Q: What does DFT-r2SCAN give for TaMoCrC [P2₁/c, #14]?
A: The mass per unit volume is 11.30 g/cc, the formation energy ΔE_cp relative to the most competing phases is 393 meV per atom, the crystal binding energy relative to isolated atoms is 6.13 eV per atom and the density of states at the Fermi energy is 0.62 per eV per atom.

Task: estimate the r2SCAN+rVV10 result for AuTaWTe₅ [P6₃mc, #186].
Answer: mass per unit volume 9.41 g/cc, formation energy ΔE_cp relative to the most competing phases 123 meV per atom, crystal binding energy relative to isolated atoms 4.23 eV per atom and density of states at the Fermi energy 0.41 per eV per atom